clean Co(0001), surface Co atom (bonded to 9 Co, and to N of the adsorbate; level with the adsorbate-free surface's top heavy atom; one of 2 alike) beside reacted NF3 (split into N (on Co) and 3 × F (on Co)), surface concentration Γ = 1.19 nm⁻²
functional: r2SCAN ΔSCF on r2SCAN+rVV10 geometries
remark: its lab check passed, but had no case like this; its calibration, in a metal, may not carry over; other products may be lower; about the mean of a spin-split line
core-level Co 2p3/2 binding energy (from the Fermi level, calibrated to one measured line): 778.60 eV